First-principles data

Compound & Symmetry & System & Theory & Result \\
\hline
tetragonal Ba$_{2}$ZnF$_{6}$ & I4/mmm & -3% isotropic strain within the (110) plane & AM05 & strain energy 8.389 meV/atom; average in-plane normal stress (+ tensile, − compressive) -3.066 GPa \\
monoclinic C$_{3}$H$_{5}$ClN$_{2}$Se & P2$_{1}$/c & - & PBE0 & computed bandgap energy 5.9 eV \\
monoclinic InB$_{5}$P$_{3}$As$_{3}$ & Cm & sheared by +1.5% between the [100] and [010] axes & BEEF-vdW & density of states within about 0.4 eV of the Fermi energy 0.121 states/eV per atom; strain energy 0.841 meV/atom; τ$_{shear}$ 1.212 GPa \\
C4H12F4O2Se2Sn2 & P-1 & -2.4% uniaxial strain along [100] & r2SCAN+D3(BJ) & directionally averaged hole effective mass (harmonic mean) 2.422 m_0 \\